Computed values

compound, space group, system, method, remark, surface formation energy [J m⁻²]
TiTa2C3, Immm, "(001) face, 4.7 Å film", PBE, -, 3.82
CrB, Cmcm, "(001) surface, 7.3 Å film", PBEsol, doubtful: it includes the strain energy of another functional's geometry, 4.37
K2S, Fm-3m, "(111) face, 17.2 Å film", LAK, doubtful: it includes the strain energy of another functional's geometry, 0.23
Cu2NbTi, P2/m, "(100) face, 14.4 Å film", PBEsol, -, 2.36